Q: What does HSE06 ΔSCF on r²SCAN+rVV10 geometries give for a surface O atom (bonded to H, and to C of the adsorbate; donating an H bond to O; 1.2 Å above the adsorbate-free surface's top heavy atom) beside reacted CO2 (turned into CHO3 (with OH from the slab, on In and Zn)) on amorphous InGaZnO4 with 6.9 OH per nm² (coverage 0.86 per nm²) (remark: its lab check passed, but had no case like this; one small patch, and a learned potential made the glass; the surface is metastable, as it has a lower form; other products may be lower)?
A: The core-level O 1s binding energy (from the vacuum level of the adsorbate-free surface, calibrated to one measured line) is 538.23 eV and the core-level O 1s binding-energy shift (relative to the substrate's own line) is 3.70 eV.

Q: What does PBEsol give for the band of the bend of NH bonded to Hf and Si (one mode per cell) at the reacting site after the step N-H* + HfCl4 → N-HfCl3* + HCl on α-cristobalite SiO₂(101) surface with 4.9 NH₂/nm² (slab model with a cell area of 1.6 nm²) (remark: not checked against measurements; one of several forms of this termination; the product may have lower forms; rough, from few k-points)?
A: The infrared intensity (per cell, summed over both in-plane directions) is 360 km/mol.

Q: What does vdW-DF2 give for trimethylgallium adsorbed on an adsorbate-free Ru(0001) surface (coverage 0.99 per nm², reacted: split into GaCH3 (on Ru) and 2 × CH3 (on Ru), 2 Ga-C bonds opened) (remark: the same calculation in r2SCAN+rVV10 missed its lab check; other products may be lower)?
A: The reactive adsorption energy from the gas (negative if exothermic) is -1.69 eV.

Task: estimate the HISS result for an O vacancy near the interface of HfO2/SiO2 on Si(001) (1.3 Å into the amorphous SiO2 from interface 4, the lower (001) face of Si against SiO2, at a site bonded to 2 Si) (remark: one site in one model; one charge is only metastable; the same calculation in HSE06 missed its lab check).
Answer: transition level above valence band of Si (+2/0) -0.25 eV and transition level above valence band of Si (+1/0) -0.76 eV